Computed values

compound & symmetry & system & theory & remark & substitutional energy [eV] \\
\hline
hexagonal Hf₄SbAs₂P & P-6m2, hexagonal & point defect Ga_Sb, 1/4 substitution & DFT-PBEsol & doubtful & 0.94 \\
triclinic InGa₇Te₂Se₆ & P1, triclinic & point defect S_Te (next to 1 Ga and 2 In), 1/4 substitution & HSE06+D3(BJ) & doubtful: it includes the strain energy of another functional's geometry & -1.10 \\